{"compound": "hexagonal GaN", "system": "iridium interstitial defect (Ir(i)), charge 0, spin 1/2, about Cs symmetry, nucleus: Ga with 4 N at 1.88 to 1.96 Å, 3.63 Å from the atom with the most spin, mean of 2 alike", "method": "r²SCAN on HSE06 geometries", "remark": "the isotropic part lacks core polarization; in a test radical the isotropic part was over 25% off the all-electron value", "Fermi contact term for ⁶⁹Ga [MHz]": 2.31, "b(⁶⁹Ga) (axial hf term, A∥ = a + 2b) [MHz]": 3.45}